DFT results

* SnPbSb2O4ICl [Cm], 2 + 2 superlattice: LDA mean electron effective mass 0.38 m_e
* tetragonal Ti₈CoIr [P4/m], superlattice with 1/1 periodicity: r²SCAN density 6.728 g/cm³, mean distance to the nearest neighbour 2.622 Å, lattice constant a 7.149 Å, lattice constant c 3.062 Å, mean distance from Co to its 8 nearest neighbours 2.562 Å, mean distance from Ir to its 8 nearest neighbours 2.681 Å
* orthorhombic BaMg₂Co [Cmcm]: GGA-PBEsol net magnetic moment 0.08 μB/atom
* orthorhombic Sr₂Ni₄GaGe [Pmm2], superlattice with 1/1 periodicity: r²SCAN formation energy -0.39 eV/atom